Computed values

With transition-state theory on HSE06-D3(BJ)//r2SCAN+rVV10, we obtain for the reaction N-[C2H6ClSi]* + Hf(NMe2)4 → N-Hf(NMe2)3* + [C2H6ClSi]NMe2 (Hf(NMe2)4 = tetrakis(dimethylamido)hafnium) at a full inhibitor layer of dichlorodimethylsilane (bound by SiMe2Cl2 + H* → SiC2H6Cl* + HCl; 2.6 per nm²), less one molecule per cell, on amorphous Si3N4 with 4.3 NH2 and 4.3 NH per nm² (1.16 nm² cell, gas at 10 Pa) (remark: not checked against measurements; a higher saddle may lie on the way; an unconfirmed saddle; its edge-sharing tetrahedra may be unusually reactive; one patch of a glass that a learned potential made; the slab has a lower form; with estimated vibrations) a log10 of the site-normalised net rate (s⁻¹) at 150 °C, parallel reactions not considered of -32.6, a log10 of the site-normalised net rate (s⁻¹) at 250 °C, parallel reactions not considered of -27.6 and a log10 of the site-normalised net rate (s⁻¹) at 350 °C, parallel reactions not considered of -24.1.
Calculations on the reaction Ru(C6H6)(chd) → Ru(chd)* + C6H6* (Ru(C6H6)(chd) = (benzene)(1,3-cyclohexadiene)ruthenium) at a full inhibitor layer of butanethiol (bound by BuSH → C4H9S* + ½ H2; 5.7 per nm²) on bare Ru(0001) surface (supercell area 1.57 nm², p$_{gas}$ = 10 Pa) with transition-state theory on r2SCAN+rVV10 (remark: not checked against measurements; a surface atom is drawn up, over an unknown barrier; from a constrained structure, not a true saddle; the final products' energy is unknown; the top may be a constrained point on the way into the layer; with estimated vibrations) yield a log10 of the site-normalised net rate (s⁻¹) at 150 °C, parallel reactions not considered of -80.8, a log10 of the site-normalised net rate (s⁻¹) at 250 °C, parallel reactions not considered of -65.6 and a log10 of the site-normalised net rate (s⁻¹) at 350 °C, parallel reactions not considered of -55.3.
With transition-state theory on HSE06-D3(BJ)//r2SCAN+rVV10, we obtain for the reaction [C4H4N]* + HfCp(NMe2)3 → NMe2* + [C4H4N]Hf(C5H5)(NMe2)2 (HfCp(NMe2)3 = (cyclopentadienyl)tris(dimethylamido)hafnium) at a full inhibitor layer of pyrrole (bound by pyrrole + OH* → C4H4N* + H2O; 3.3 per nm²), less one molecule per cell, on amorphous HfO$_2$ with 6.7×10¹⁴ OH/cm² (supercell area 1.19 nm², p$_{gas}$ = 10 Pa) (remark: not checked against measurements; from a constrained structure, not a true saddle; one patch of a glass that a learned potential made; with estimated vibrations) a log10 of the site-normalised net rate (s⁻¹) at 150 °C, parallel reactions not considered of -5.8, a log10 of the site-normalised net rate (s⁻¹) at 250 °C, parallel reactions not considered of -3.5 and a log10 of the site-normalised net rate (s⁻¹) at 350 °C, parallel reactions not considered of -3.7.
With transition-state theory on optB88-vdW//r2SCAN+rVV10, we obtain for the reaction SiMe3(NMe2) → SiMe3* + NMe2* (opening one of the surface's Si-O bonds; SiMe3(NMe2) = (dimethylamino)trimethylsilane) on α-cristobalite SiO$_2$(101) slab terminated with OCH$_3$ at 4.9 groups/nm² (supercell area 1.63 nm², p$_{gas}$ = 10 Pa) (remark: r2SCAN+rVV10 missed its lab check on sticking probabilities; a lower path may exist; a lower, reacted state exists; the product can fall back, so it assumes a further step that takes 1 s; with estimated vibrations) a log10 of the site-normalised net rate (s⁻¹) at 150 °C, parallel reactions not considered of -40.8, a log10 of the site-normalised net rate (s⁻¹) at 250 °C, parallel reactions not considered of -36.4, a log10 of the site-normalised net rate (s⁻¹) at 350 °C, parallel reactions not considered of -33.4 and a log10 of the site-normalised net rate (s⁻¹) at 450 °C, parallel reactions not considered of -31.2.